{"compound": "ε-NiIn", "space_group": "P6/mmm, no. 191", "method": "r2SCAN", "elastic constant C11 [GPa]": 204, "elastic constant C12 [GPa]": 91.3, "elastic constant C13 [GPa]": 60.7, "elastic constant C33 [GPa]": 227, "elastic constant C44 [GPa]": 50.4}
{"compound": "Au2S", "space_group": "Cmcm, no. 63", "method": "r2SCAN", "elastic constant C44 [GPa]": 23.2, "elastic constant C55 [GPa]": 1.8, "elastic constant C66 [GPa]": 3.6}
{"compound": "FeSb2Se4", "space_group": "C2/m, no. 12", "method": "r2SCAN+rVV10", "elastic constant C46 [GPa]": 1.7}
{"compound": "C11H10CdN2O5", "space_group": "P-1, no. 2", "method": "r2SCAN+rVV10", "elastic constant C24 [GPa]": 0.6, "elastic constant C25 [GPa]": 0.8, "elastic constant C26 [GPa]": 4.9, "elastic constant C34 [GPa]": 9.4, "elastic constant C35 [GPa]": 5.1, "elastic constant C36 [GPa]": 4.8}
{"compound": "Sc3Ru2Ag", "space_group": "P4/mmm, no. 123", "method": "r2SCAN", "elastic constant C11 [GPa]": 225, "elastic constant C12 [GPa]": 66.4, "elastic constant C13 [GPa]": 88.2, "elastic constant C33 [GPa]": 134, "elastic constant C44 [GPa]": 47.7, "elastic constant C66 [GPa]": 47.5}
{"compound": "Cu6MoO8", "space_group": "Pm-3, no. 200", "method": "r2SCAN+U", "elastic constant C11 [GPa]": 330, "elastic constant C12 [GPa]": 85.8, "elastic constant C44 [GPa]": 17.3}
{"compound": "Mg8Rh2In", "space_group": "C2/m, no. 12", "method": "r2SCAN", "elastic constant C46 [GPa]": 3.6}
{"compound": "CrSnO4", "space_group": "P21/c, no. 14", "method": "r2SCAN+U", "elastic constant C11 [GPa]": 315, "elastic constant C12 [GPa]": 185, "elastic constant C13 [GPa]": 144, "elastic constant C22 [GPa]": 306, "elastic constant C23 [GPa]": 178, "elastic constant C33 [GPa]": 391}
{"compound": "Hf6CN", "space_group": "P-31c, no. 163", "method": "r2SCAN", "elastic constant C11 [GPa]": 250, "elastic constant C12 [GPa]": 115, "elastic constant C13 [GPa]": 93.1, "elastic constant C33 [GPa]": 286, "elastic constant C44 [GPa]": 80.1, "elastic constant C15 [GPa]": -16.8}
{"compound": "Ca8Fe3N8", "space_group": "C2/m, no. 12", "method": "r2SCAN", "elastic constant C11 [GPa]": 120, "elastic constant C12 [GPa]": 46.3, "elastic constant C13 [GPa]": 50.4, "elastic constant C22 [GPa]": 184, "elastic constant C23 [GPa]": 52.0, "elastic constant C33 [GPa]": 159}
{"compound": "CaLaCo2", "space_group": "Amm2, no. 38", "method": "r2SCAN", "elastic constant C44 [GPa]": 24.4, "elastic constant C55 [GPa]": 19.2, "elastic constant C66 [GPa]": 24.4}
{"compound": "orthorhombic BaPbO3", "method": "r2SCAN", "elastic constant C44 [GPa]": 50.9, "elastic constant C55 [GPa]": 23.7, "elastic constant C66 [GPa]": 21.5}
{"compound": "HfTi2Ir2In3", "space_group": "Amm2, no. 38", "method": "r2SCAN", "elastic constant C11 [GPa]": 240, "elastic constant C12 [GPa]": 89.3, "elastic constant C13 [GPa]": 86.4, "elastic constant C22 [GPa]": 247, "elastic constant C23 [GPa]": 125, "elastic constant C33 [GPa]": 236}
{"compound": "HgIn4Se3", "space_group": "Pmn21, no. 31", "method": "r2SCAN+rVV10", "remark": "elastically unstable", "elastic constant C44 [GPa]": 7.6, "elastic constant C55 [GPa]": 6.4, "elastic constant C66 [GPa]": -4.1}
{"compound": "Pd7Sb", "space_group": "Fm-3m", "method": "r2SCAN", "elastic constant C11 [GPa]": 194, "elastic constant C12 [GPa]": 166, "elastic constant C44 [GPa]": 60.9}
{"compound": "NaAuSn", "space_group": "Pnma, no. 62", "method": "r2SCAN", "elastic constant C11 [GPa]": 63.8, "elastic constant C12 [GPa]": 25.7, "elastic constant C13 [GPa]": 40.4, "elastic constant C22 [GPa]": 82.2, "elastic constant C23 [GPa]": 55.1, "elastic constant C33 [GPa]": 92.0}
{"compound": "triclinic NiV2O6", "method": "r2SCAN+U", "elastic constant C24 [GPa]": -2.0, "elastic constant C25 [GPa]": 2.7, "elastic constant C26 [GPa]": -15.8, "elastic constant C34 [GPa]": 4.5, "elastic constant C35 [GPa]": -13.1, "elastic constant C36 [GPa]": -26.2}
{"compound": "Ru2O5", "space_group": "C2/m, no. 12", "method": "r2SCAN", "elastic constant C46 [GPa]": 2.4}
{"compound": "CaBiO2I", "space_group": "Cmcm, no. 63", "method": "r2SCAN", "elastic constant C44 [GPa]": 14.3, "elastic constant C55 [GPa]": 28.0, "elastic constant C66 [GPa]": 9.2}
{"compound": "α-TbB3O6", "method": "r2SCAN", "elastic constant C11 [GPa]": 213, "elastic constant C12 [GPa]": 60.4, "elastic constant C13 [GPa]": 119, "elastic constant C22 [GPa]": 214, "elastic constant C23 [GPa]": 139, "elastic constant C33 [GPa]": 245}
{"compound": "BaAg", "space_group": "Pnma, no. 62", "method": "r2SCAN", "elastic constant C44 [GPa]": 14.2, "elastic constant C55 [GPa]": 11.6, "elastic constant C66 [GPa]": 12.2}
{"compound": "CaCr(CO3)2", "space_group": "P-1, no. 2", "method": "r2SCAN+U", "elastic constant C44 [GPa]": 35.0, "elastic constant C55 [GPa]": 41.3, "elastic constant C66 [GPa]": 53.6, "elastic constant C14 [GPa]": -28.6, "elastic constant C15 [GPa]": 15.0, "elastic constant C16 [GPa]": -15.6}
{"compound": "Ag2BeSnS4", "space_group": "I-42m, no. 121", "method": "r2SCAN", "elastic constant C11 [GPa]": 79.9, "elastic constant C12 [GPa]": 59.3, "elastic constant C13 [GPa]": 55.2, "elastic constant C33 [GPa]": 102, "elastic constant C44 [GPa]": 25.8, "elastic constant C66 [GPa]": 38.9}
{"compound": "VGa3", "space_group": "I4/mmm, no. 139", "method": "r2SCAN", "elastic constant C11 [GPa]": 250, "elastic constant C12 [GPa]": 98.5, "elastic constant C13 [GPa]": 55.1, "elastic constant C33 [GPa]": 258, "elastic constant C44 [GPa]": 82.7, "elastic constant C66 [GPa]": 117}
{"compound": "Zn4Ga3Al4", "space_group": "Amm2, no. 38", "method": "r2SCAN", "elastic constant C11 [GPa]": 122, "elastic constant C12 [GPa]": 56.2, "elastic constant C13 [GPa]": 50.1, "elastic constant C22 [GPa]": 135, "elastic constant C23 [GPa]": 41.3, "elastic constant C33 [GPa]": 130}
{"compound": "Mn2Rh9Pd", "space_group": "P4/mmm, no. 123", "method": "r2SCAN", "elastic constant C11 [GPa]": 329, "elastic constant C12 [GPa]": 179, "elastic constant C13 [GPa]": 173, "elastic constant C33 [GPa]": 333, "elastic constant C44 [GPa]": 151, "elastic constant C66 [GPa]": 161}
{"compound": "Pd6AuSb", "space_group": "P4/mmm, no. 123", "method": "r2SCAN", "elastic constant C11 [GPa]": 246, "elastic constant C12 [GPa]": 109, "elastic constant C13 [GPa]": 158, "elastic constant C33 [GPa]": 196, "elastic constant C44 [GPa]": 55.2, "elastic constant C66 [GPa]": 7.4}
{"compound": "YScGa2", "space_group": "Amm2, no. 38", "method": "r2SCAN", "elastic constant C11 [GPa]": 134, "elastic constant C12 [GPa]": 56.2, "elastic constant C13 [GPa]": 39.0, "elastic constant C22 [GPa]": 116, "elastic constant C23 [GPa]": 48.5, "elastic constant C33 [GPa]": 148}
{"compound": "Ag5Al4", "space_group": "P-1", "method": "r2SCAN", "elastic constant C11 [GPa]": 155, "elastic constant C12 [GPa]": 76.0, "elastic constant C13 [GPa]": 74.5, "elastic constant C22 [GPa]": 160, "elastic constant C23 [GPa]": 75.3, "elastic constant C33 [GPa]": 196}
{"compound": "Co2C", "space_group": "Pnnm, no. 58", "method": "r2SCAN", "elastic constant C11 [GPa]": 372, "elastic constant C12 [GPa]": 197, "elastic constant C13 [GPa]": 185, "elastic constant C22 [GPa]": 332, "elastic constant C23 [GPa]": 166, "elastic constant C33 [GPa]": 428}
{"compound": "double perovskite NaLa2RuO6", "method": "r2SCAN", "elastic constant C46 [GPa]": -1.6}
{"compound": "Mg3Pd4Ag", "space_group": "R-3m, no. 166", "method": "r2SCAN", "remark": "elastically unstable", "elastic constant C11 [GPa]": 171, "elastic constant C12 [GPa]": 98.4, "elastic constant C13 [GPa]": 70.4, "elastic constant C33 [GPa]": 197, "elastic constant C44 [GPa]": 11.4, "elastic constant C14 [GPa]": -39.3}